crystal & space group & system & theory & remark & net magnetic moment μ [Bohr magnetons per atom] \\
\hline
BaFeTeO6 & P312 & - & DFT-HSE06 & - & 0.22 \\
tetragonal Co4 Cr1 Hf5 & P4/mmm & - & DFT-PBEsol & - & 0.25 \\
tetragonal C2 Os1 U2 & I4/mmm & +3.6% biaxial strain in the (001) plane & DFT-r2SCAN & - & 0.38 \\
tetragonal Co1 Ni3 V2 & P4/mmm & - & LDA+SOC & - & 0.37 \\
tetragonal Co3 Mn1 Ni2 Pd2 & P-4m2 & - & HSE12s & - & 1.53 \\
AgMnInTe3 & Cm & spins 120° spiral & DFT-PBEsol & - & 0.00 \\
MnPd2Ni & P4/mmm & - & r2SCAN+rVV10 & not the ground state & 1.41 \\
hexagonal Co1 Fe1 Pt1 & P6$_{3}$/mmc & - & DFT-PBEsol & - & 1.62 \\
tetragonal C5 Cu1 Fe1 N6 O1 & I4mm & +0.8% biaxial strain in the (110) plane & WC & - & 0.07 \\
orthorhombic Co5 Ni1 & Cmmm & +0.8% uniaxial strain along [100] & v2-sregTM & - & 1.55 \\
tetragonal Be1 Mn1 Se2 & P-4m2 & spins parallel & r2SCAN0 & - & 1.25 \\
monoclinic Fe1 La2 Mg1 O6 & C2/m & - & SCAN & - & 0.20 \\
orthorhombic Co4 Fe2 Ge1 Si3 & Pmm2 & +2% uniaxial strain along [001], other dimensions held & DFT-PBEsol & - & 0.45 \\
hexagonal Cu1 O2 V1 & P6$_{3}$/mmc & - & DFT-PBEsol & - & 0.08 \\
tetragonal Cr1 Pt7 & I4/mmm & - & DFT-r2SCAN & - & 0.38 \\
CrMn2 & Fd-3m & on the lattice of WMn2 & DFT-r2SCAN & doubtful & 1.21 \\
FeMn & Pm-3m & - & PBEsol+SOC & doubtful: the result may owe much to the strain of another method's geometry & 1.64 \\
MnCr2SnSe6 & R3 & on the lattice of MnCr2GeSe6 & DFT-PBEsol & - & 0.90 \\
tetragonal Co2 Fe5 Ni1 & I4/mmm & -2% biaxial strain in the (001) plane & BEEF-vdW & - & 2.18 \\
tetragonal Co1 Cs1 Cu1 S2 & I-4m2 & - & optB86b-vdW & - & 0.52 \\
FeCoC & P2/m & spins up-up-down-down & WC & - & 0.00 \\
CMn2 & C2/m & spins up-up-down-down & MGGAC & - & 0.00 \\
trigonal Nb1 Re1 S3 Se1 & P3m1 & - & optB86b-vdW & - & 0.12 \\
FePtPdCo & I-4m2 & - & DFT (LDA) & - & 1.37 \\